periclase (magnesium oxide), V_Mg-V_O pair, charge -1, spin 1/2, about C4v symmetry, nucleus: Mg with 5 O at 2.04 to 2.09 Å, with the most spin / DD-PBE0 on HSE06 geometries (remark: the isotropic part lacks core polarization) / isotropic HFCC of magnesium-25: -22.0 MHz / b(²⁵Mg) = (A∥ − a)/2: -2.12 MHz